crystal	symmetry	system	functional	remark	result
RuNbO4	P-42_1m	(100) surface plane, film 7.2 angstroms in thickness	r²SCAN	-	⟨dNN⟩ 1.897 angstrom; separation of the film's two opposite outermost atomic planes 6.927 angstrom; shortest interatomic contact 1.827 angstrom
Pd2B	Pnnm	(010) surface, 10.2 Å film	r²SCAN	-	⟨dNN⟩ 2.087 angstrom; separation of the film's two opposite outermost atomic planes 8.907 angstrom; shortest interatomic contact 2.054 angstrom
Zn6Se5Te	P31m	(10-10) surface plane, film 6.0 angstroms in thickness	HSE06	-	⟨dNN⟩ 2.420 angstrom; separation of the film's two opposite outermost atomic planes 4.350 angstrom; shortest interatomic contact 2.373 angstrom
La5FeAg2	-	(010)-oriented slab, thickness ≈ 12 Å, indices referred to the ordered cell, Y substituted for the outermost La	PBEsol	doubtful	⟨dNN⟩ 2.795 angstrom; substituent–host nearest-neighbor distance in the film 2.587 angstrom
SrBiO2Br	P2_1/m	(010) surface plane, film 10.6 angstroms in thickness	HSE06	-	⟨dNN⟩ 2.360 angstrom; separation of the film's two opposite outermost atomic planes 8.508 angstrom; shortest interatomic contact 2.036 angstrom
TiSi	-	(010)-oriented slab, thickness of about 8 Å, with substitution of the outermost Ti by Hf	PBEsol	-	⟨dNN⟩ 2.631 angstrom; distance between the outermost atomic planes 6.694 angstrom; substituent–host nearest-neighbor distance in the film 2.637 angstrom
Ir2NiCu2Al5	Amm2	(010) surface plane, film 4.2 angstroms in thickness	r²SCAN	-	⟨dNN⟩ 2.510 angstrom; separation of the film's two opposite outermost atomic planes 2.569 angstrom; shortest interatomic contact 2.445 angstrom
Ti4NbGe3	I4/mcm	(101) surface plane, film 9.0 angstroms in thickness	r²SCAN	-	⟨dNN⟩ 2.608 angstrom; separation of the film's two opposite outermost atomic planes 7.797 angstrom; shortest interatomic contact 2.557 angstrom
CaY3	P6_3/mmc	(10-10) surface plane, film 12.6 angstroms in thickness	r²SCAN	-	⟨dNN⟩ 3.548 angstrom; separation of the film's two opposite outermost atomic planes 10.94 angstrom; shortest interatomic contact 3.483 angstrom
Ca2Ir2Ni	Immm	(100) surface, 4.3 Å film	r²SCAN	-	⟨dNN⟩ 2.579 angstrom; separation of the film's two opposite outermost atomic planes 3.350 angstrom; shortest interatomic contact 2.336 angstrom
PuI3	Cmcm	freestanding sheet, 2-layer stack	rVV10	-	⟨dNN⟩ 3.200 angstrom; distance between the outermost atomic planes 12.04 angstrom; mean layer spacing 7.087 angstrom
FeCo4Ge	-	(100)-oriented slab, thickness ≈ 15 Å, indices referred to the ordered cell, Ir substituted for the outermost Co	PBEsol	-	⟨dNN⟩ 2.461 angstrom; distance between the outermost atomic planes 13.85 angstrom; substituent–host nearest-neighbor distance in the film 2.508 angstrom
MgBeSe2	P3m1	(11-20) surface, 11.6 Å film	r²SCAN	-	⟨dNN⟩ 2.291 angstrom; separation of the film's two opposite outermost atomic planes 10.51 angstrom; shortest interatomic contact 2.154 angstrom
Sr3Au2Sn2	C2/m	(001) surface plane, film 22.7 angstroms in thickness	r²SCAN	-	⟨dNN⟩ 3.000 angstrom; separation of the film's two opposite outermost atomic planes 20.65 angstrom; shortest interatomic contact 2.708 angstrom
GdAu2Si2	I4/mmm	(100) surface, 6.3 Å film	PBEsol	-	⟨dNN⟩ 2.572 angstrom; separation of the film's two opposite outermost atomic planes 4.603 angstrom; shortest interatomic contact 2.364 angstrom
CsPbAs	R3m	(010) surface plane, film 10.9 angstroms in thickness	HSE06	-	⟨dNN⟩ 3.001 angstrom; separation of the film's two opposite outermost atomic planes 10.18 angstrom; shortest interatomic contact 2.616 angstrom
BaYZn2Ge2	-	(11-20) film, about 8 Å thick (on the ordered crystal's own axes), with Cd for the outermost Zn	PBEsol	-	⟨dNN⟩ 2.720 angstrom; distance between the outermost atomic planes 7.093 angstrom; substituent–host nearest-neighbor distance in the film 2.586 angstrom
Al2B3As3Sb2	Imm2	(010) surface, 7.5 Å film	r²SCAN	-	⟨dNN⟩ 2.221 angstrom; separation of the film's two opposite outermost atomic planes 6.857 angstrom; shortest interatomic contact 2.043 angstrom
SrCaNiZn	R3m	(11-20) surface plane, film 8.3 angstroms in thickness	r²SCAN	-	⟨dNN⟩ 2.647 angstrom; separation of the film's two opposite outermost atomic planes 6.450 angstrom; shortest interatomic contact 2.307 angstrom
SnNi2Se3	P-3m1	(0001) surface, 5.1 Å film	r²SCAN	-	⟨dNN⟩ 2.395 angstrom; separation of the film's two opposite outermost atomic planes 3.178 angstrom; shortest interatomic contact 2.348 angstrom
La2Cu3Ga6	P-62m	(10-10) surface plane, film 6.6 angstroms in thickness	r²SCAN	-	⟨dNN⟩ 2.532 angstrom; separation of the film's two opposite outermost atomic planes 4.347 angstrom; shortest interatomic contact 2.315 angstrom
Al2SiTe	I-42d	(110) surface plane, film 10.5 angstroms in thickness	HSE06	-	⟨dNN⟩ 2.484 angstrom; separation of the film's two opposite outermost atomic planes 9.129 angstrom; shortest interatomic contact 2.382 angstrom
Sr2FeAuO6	R-3	(11-20) surface plane, film 11.2 angstroms in thickness	r²SCAN	not the ground state	⟨dNN⟩ 2.008 angstrom; separation of the film's two opposite outermost atomic planes 10.69 angstrom; shortest interatomic contact 1.676 angstrom
NbSe2I2	C2/m	freestanding sheet, 1L	HSE06+D3	-	⟨dNN⟩ 2.614 angstrom; distance between the outermost atomic planes 4.347 angstrom; a-axis lattice constant 7.135 angstrom; lattice parameter b 12.00 angstrom